{"formula": "orthorhombic nickel monosilicide", "sg": "Pnma, #62", "case": "Na diffusion by exchange with a vacancy, at a Si lattice site with a paired Si vacancy, cell axes ordered b < a < c", "xc": "PBEsol on r2SCAN geometries", "remark": "not checked against measurements", "solute–vacancy binding energy (positive = attractive) [eV]": 0.10}
{"formula": "ZnInGaO4", "sg": "R3m", "case": "B on In's site, ordered model, neutral, B relaxed off the site, like an interstitial beside a vacancy, 1e20 defects/cm³, averaged over directions", "xc": "r2SCAN + T-matrix and Boltzmann transport", "remark": "this method missed its lab check; the real, disordered material conducts heat much less well", "LTC at 300 K with the defect modelled solely by its mass difference ΔM [W/m-K]": 22.9, "phonon thermal conductivity at 300 K with defect-induced force-constant changes but no mass difference [W/m-K]": 17.0}
{"formula": "c-silicon", "case": "Zn–C complex (Zn_{Si}–C_{Si}), N↑ − N↓ equivalent to 1 μB at q = -1 and 0 μB at q = -2", "xc": "DD-r2SCAN", "(−1/−2) defect level above the top of the valence band [eV]": 0.66, "(−1/−2) defect level below the bottom of the conduction band [eV]": 0.49}
{"formula": "gaseous 1,5-cyclooctadiene (cod)", "case": "C atom (bonded to 2 H and 2 C; one of 4 alike), free molecule", "xc": "r2SCAN on r2SCAN+rVV10 geometries", "ground-state partial charge on C from Bader analysis [e]": 0.07, "atoms-in-molecules (AIM) charge on C with the core vacancy present and its charge counted [e]": -1.08, "initial-state C 1s CLS range over like atoms (max − min) [eV]": 0.12}